Calculated properties

InP (100)/Ga₂Te₅ (121) interface by r2SCAN+rVV10 -> work of separation 0.721 J/m^2, shortest distance across the interface 2.31 angstrom, interface dipole Δ -0.398 eV